Within GGA-PBEsol, InSr2 in I4/mmm (wavelength: 555, thickness: 10) is found to have a lowest principal plasma energy of 3.79 eV, a principal plasma energy ratio ħω_p,mid/ħω_p,max of 1, a reflectivity R(λ = 555 nm) of 52 %, a −Re(ε)/Im(ε) at a wavelength of 555 nm of 0.63, a CIE L* of 78 and an a* (redness/greenness) of 7.
Within GGA-PBEsol, MgSi2Th2 in P4/mbm (wavelength: 633, thickness: 10) is found to have a lowest principal plasma energy of 3.17 eV, a principal plasma energy ratio ħω_p,mid/ħω_p,max of 0.74, a reflectivity R(λ = 633 nm) of 59 %, a −Re(ε)/Im(ε) at a wavelength of 633 nm of 0.01, a CIE L* of 81 and an a* (redness/greenness) of 1.
Within GGA-PBEsol, C2Nb3Sn2Zr in P3m1 (wavelength: 450, thickness: 10) is found to have a lowest principal plasma energy of 2.94 eV, a reflectivity R(λ = 450 nm) of 48 %, a −Re(ε)/Im(ε) at a wavelength of 450 nm of 0.00, a CIE L* of 74, an a* (redness/greenness) of 2 and a b* (yellowness/blueness) of -2.
Within r²SCAN, BaIPb in P4/nmm is found to have a lowest principal plasma energy of 0.39 eV, a fraction of incident solar radiation absorbed by a flat surface of 44 %, a −Re(ε)/Im(ε) at a wavelength of 633 nm of 0.00, a reflectivity R(λ = 633 nm) of 64 % and a visible light transmittance of a film 10 nm thick of 77 %.
AsGaK in P-6m2 was studied in r²SCAN, where its lowest principal plasma energy equals 2.46 eV, its fraction of incident solar radiation absorbed by a flat surface equals 54 %, its −Re(ε)/Im(ε) at a wavelength of 555 nm equals 0.00, its reflectivity R(λ = 555 nm) equals 16 %, its visible light transmittance of a film 10 nm thick equals 62 % and its ΔR between polarizations at 555 nm equals 15 points.
InO3W in Pm-3m (wavelength: 633, thickness: 10) was studied in GGA-PBEsol, where its lowest principal plasma energy equals 5.16 eV, its principal plasma energy ratio ħω_p,mid/ħω_p,max equals 1, its reflectivity R(λ = 633 nm) equals 34 %, its −Re(ε)/Im(ε) at a wavelength of 633 nm equals 0.00, its CIE L* equals 59 and its a* (redness/greenness) equals 7.
Within GGA-PBEsol, Sc2Sn7 in I-4m2 (wavelength: 633, thickness: 10) is found to have a lowest principal plasma energy of 2.18 eV, a principal plasma energy ratio ħω_p,mid/ħω_p,max of 1, a reflectivity R(λ = 633 nm) of 74 %, a −Re(ε)/Im(ε) at a wavelength of 633 nm of 0.88, a CIE L* of 88 and an a* (redness/greenness) of 1.
1T-tantalum disulfide (wavelength: 1550, thickness: 10) was studied in r²SCAN, where its lowest principal plasma energy equals 1.81 eV, its principal plasma energy ratio ħω_p,mid/ħω_p,max equals 1, its reflectivity R(λ = 1550 nm) equals 66 %, its −Re(ε)/Im(ε) at a wavelength of 1550 nm equals 3.46, its CIE L* equals 71 and its a* (redness/greenness) equals -3.
Li2BiSb in P4/mmm was studied in r²SCAN, where its lowest principal plasma energy equals 4.97 eV, its fraction of incident solar radiation absorbed by a flat surface equals 21 %, its −Re(ε)/Im(ε) at a wavelength of 250 nm equals 0.33, its reflectivity R(λ = 250 nm) equals 44 %, its visible light transmittance of a film 10 nm thick equals 62 % and its ΔR between polarizations at 250 nm equals 12 points.
GePd3 in Pbam (wavelength: 800, thickness: 10) was studied in r²SCAN, where its lowest principal plasma energy equals 2.60 eV, its principal plasma energy ratio ħω_p,mid/ħω_p,max equals 0.89, its CIE L* equals 80, its a* (redness/greenness) equals 1, its b* (yellowness/blueness) equals 5 and its chroma C* equals 5.
C29Cs4 in P2/m (wavelength: 633, thickness: 10) was studied in GGA-PBEsol, where its lowest principal plasma energy equals 0.67 eV, its principal plasma energy ratio ħω_p,mid/ħω_p,max equals 0.91, its transparency bandwidth above the lowest plasmon energy equals 0.00 eV, its reflectivity R(λ = 633 nm) equals 15 %, its −Re(ε)/Im(ε) at a wavelength of 633 nm equals 0.00 and its CIE L* equals 36.
Within GGA-PBEsol, HgPd5Se in P4/mmm (wavelength: 633, thickness: 10) is found to have a lowest principal plasma energy of 2.89 eV, a reflectivity R(λ = 633 nm) of 63 %, a −Re(ε)/Im(ε) at a wavelength of 633 nm of 0.32, a CIE L* of 83, an a* (redness/greenness) of 0.00 and a b* (yellowness/blueness) of 6.
Within r²SCAN, Ba2Cd in I4/mmm (wavelength: 633, thickness: 10) is found to have a lowest principal plasma energy of 3.08 eV, a reflectivity R(λ = 633 nm) of 58 %, a −Re(ε)/Im(ε) at a wavelength of 633 nm of 0.72, a CIE L* of 77, an a* (redness/greenness) of 3 and a b* (yellowness/blueness) of 4.
Within r²SCAN, Sc2TcAu in Fm-3m (wavelength: 633, thickness: 10) is found to have a lowest principal plasma energy of 4.12 eV, a reflectivity R(λ = 633 nm) of 51 %, a −Re(ε)/Im(ε) at a wavelength of 633 nm of 0.07, a CIE L* of 76, an a* (redness/greenness) of 0.00 and a b* (yellowness/blueness) of 3.
AgBaO2 in Cmcm was studied in r2SCAN+rVV10, where its lowest principal plasma energy equals 0.25 eV, its fraction of incident solar radiation absorbed by a flat surface equals 63 %, its −Re(ε)/Im(ε) at a wavelength of 633 nm equals 0.00 and its reflectivity R(λ = 633 nm) equals 42 %.
HNbS2Sb in P-6m2 was studied in r²SCAN, where its lowest principal plasma energy equals 2.67 eV, its fraction of incident solar radiation absorbed by a flat surface equals 46 %, its −Re(ε)/Im(ε) at a wavelength of 633 nm equals 0.00, its reflectivity R(λ = 633 nm) equals 43 % and its visible light transmittance of a film 10 nm thick equals 38 %.
Within r2SCAN+D4, CdI3 in Pmmn is found to have a lowest principal plasma energy of 0.00 eV, a −Re(ε)/Im(ε) at a wavelength of 633 nm of 0.00, a reflectivity R(λ = 633 nm) of 53 % and a fraction of incident solar radiation absorbed by a flat surface of 54 %.
Within r2SCAN+rVV10, TlPo2 in I4/mmm is found to have a lowest principal plasma energy of 0.79 eV, a fraction of incident solar radiation absorbed by a flat surface of 33 %, a −Re(ε)/Im(ε) at a wavelength of 633 nm of 1.73, a reflectivity R(λ = 633 nm) of 71 %, a visible light transmittance of a film 10 nm thick of 75 % and a ΔR between polarizations at 633 nm of 57 points.
Within GGA-PBEsol, Ba2BiO6Tl in Fm-3m (wavelength: 633, thickness: 200) is found to have a lowest principal plasma energy of 1.58 eV, a reflectivity R(λ = 633 nm) of 18 %, a −Re(ε)/Im(ε) at a wavelength of 633 nm of 0.00, a CIE L* of 49, an a* (redness/greenness) of 0.00 and a b* (yellowness/blueness) of 0.00.
Within r²SCAN, ClSTi in Pmmn (wavelength: 443, thickness: 10) is found to have a lowest principal plasma energy of 0.56 eV, a transparency bandwidth above the lowest plasmon energy of 0.00 eV, a reflectivity R(λ = 443 nm) of 27 %, a −Re(ε)/Im(ε) at a wavelength of 443 nm of 0.00, a CIE L* of 55 and an a* (redness/greenness) of -2.
Within GGA-PBEsol, PbPd in Pm-3m (wavelength: 633, thickness: 10) is found to have a lowest principal plasma energy of 7.22 eV, a principal plasma energy ratio ħω_p,mid/ħω_p,max of 1, a reflectivity R(λ = 633 nm) of 70 %, a −Re(ε)/Im(ε) at a wavelength of 633 nm of 0.96, a CIE L* of 83 and an a* (redness/greenness) of 3.
Within r²SCAN, I2Pm2Tl in R-3m (wavelength: 530, thickness: 10) is found to have a lowest principal plasma energy of 0.13 eV, a principal plasma energy ratio ħω_p,mid/ħω_p,max of 1, a reflectivity R(λ = 530 nm) of 26 %, a −Re(ε)/Im(ε) at a wavelength of 530 nm of 0.00, a CIE L* of 58 and an a* (redness/greenness) of -2.
Cu4K3Se4 in C2/m (wavelength: 633, thickness: 10) was studied in r²SCAN, where its lowest principal plasma energy equals 0.12 eV, its transparency bandwidth above the lowest plasmon energy equals 0.09 eV, its reflectivity R(λ = 633 nm) equals 17 %, its −Re(ε)/Im(ε) at a wavelength of 633 nm equals 0.00, its CIE L* equals 50 and its a* (redness/greenness) equals -2.
Cl2PY2 in R-3m was studied in r2SCAN+rVV10, where its lowest principal plasma energy equals 0.08 eV, its fraction of incident solar radiation absorbed by a flat surface equals 57 %, its −Re(ε)/Im(ε) at a wavelength of 1064 nm equals 3.12, its reflectivity R(λ = 1064 nm) equals 68 %, its visible light transmittance of a film 10 nm thick equals 66 % and its ΔR between polarizations at 1064 nm equals 68 points.